Simulation summary

At the rev-vdW-DF2 level, the SiH2N(CH3)2* fragmentation step giving N(CH3)2* + SiH2* on an Mo(111) slab shows a d(N–Si) at the transition state for the bond being cleaved of 2.60 Å, a magnitude of the TS imaginary frequency with the slab atoms held fixed of 132 cm⁻¹, a net atomic Bader charges summed over the adsorbate in the transition state of -0.82 e and a ZPE correction to the forward barrier of -0.08 eV.

At the rev-vdW-DF2 level, the reaction SiCl2N(CH3)2* → N(CH3)2* + SiCl2* on Si-terminated IrSi(011) (axes b < a < c) shows a d(N–Si) at the transition state for the bond being cleaved of 2.75 Å, a magnitude of the TS imaginary frequency with the slab atoms held fixed of 88 cm⁻¹, a net atomic Bader charges summed over the adsorbate in the transition state of -0.17 e and a ZPE correction to the forward barrier of -0.06 eV.

At the rev-vdW-DF2 level, the dissociation step SiF2N(CH3)2(a) → N(CH3)2(a) + SiF2(a) on the Si-terminated C49-TiSi2(021) slab (bulk cell with a < c < b) shows a d(N–Si) at the transition state for the bond being cleaved of 3.54 Å, a magnitude of the TS imaginary frequency with the slab atoms held fixed of 37 cm⁻¹, a net atomic Bader charges summed over the adsorbate in the transition state of -0.89 e and a ZPE correction to the forward barrier of -0.07 eV.

At the rev-vdW-DF2 level, the reaction SiI2N(CH3)2* → N(CH3)2* + SiI2* on Si-terminated Mo3Si(110) shows a d(N–Si) at the transition state for the bond being cleaved of 2.73 Å, a magnitude of the TS imaginary frequency with the slab atoms held fixed of 129 cm⁻¹, a net atomic Bader charges summed over the adsorbate in the transition state of -0.82 e and a ZPE correction to the forward barrier of -0.02 eV.

At the rev-vdW-DF2 level, the surface reaction SiBr3N(CH3)2* → N(CH3)2* + SiBr3* on the Si termination of TiSi(210) indexed with b < c < a shows a d(N–Si) at the transition state for the bond being cleaved of 2.05 Å, a magnitude of the TS imaginary frequency with the slab atoms held fixed of 122 cm⁻¹, a net atomic Bader charges summed over the adsorbate in the transition state of -0.89 e and a ZPE correction to the forward barrier of -0.06 eV.

At the rev-vdW-DF2 level, the fragmentation of surface-bound SiI2N(C(CH3)(NCH(CH3)2))(CH(CH3)2) into the adsorbates N,N'-diisopropylacetamidinate and SiI2 on the nickel/silicon-terminated (111) face of NiSi (iPr-amd: N,N'-diisopropylacetamidinate) (remark: close to its periodic image, so may depend on the cell's size; further bonds break past the saddle) shows a d(N–Si) at the transition state for the bond being cleaved of 2.41 Å, a magnitude of the TS imaginary frequency with the slab atoms held fixed of 173 cm⁻¹, a net atomic Bader charges summed over the adsorbate in the transition state of -0.79 e and a ZPE correction to the forward barrier of -0.04 eV.

At the rev-vdW-DF2 level, the reaction SiH2N(CH3)2* → N(CH3)2* + SiH2* on Si-terminated CoSi2(111) shows a d(N–Si) at the transition state for the bond being cleaved of 2.92 Å, a magnitude of the TS imaginary frequency with the slab atoms held fixed of 112 cm⁻¹, a net atomic Bader charges summed over the adsorbate in the transition state of -0.46 e and a ZPE correction to the forward barrier of -0.07 eV.

According to rev-vdW-DF2, the reaction SiI2N(CH3)2* → N(CH3)2* + SiI2* on Si-terminated NbSi2(10-12) has a d(N–Si) at the transition state for the bond being cleaved of 2.74 Å, a magnitude of the TS imaginary frequency with the slab atoms held fixed of 136 cm⁻¹, a net atomic Bader charges summed over the adsorbate in the transition state of -0.89 e and a ZPE correction to the forward barrier of -0.04 eV.